DFT results

CrNbS2Cl4 (space group No. 43) / DFT-PBE / heat of formation: -1.0 eV atom⁻¹